DFT results

crystal  space group  theory  remark  energy of mixing from Mg2Ge3O8 and Mg2Sn3O8 in the C2/m structure [meV/atom]
SnMg$_{2}$Ge$_{2}$O$_{8}$  C2/m  PBEsol+D3(BJ)  doubtful: it includes the strain energy of another functional's geometry  16.50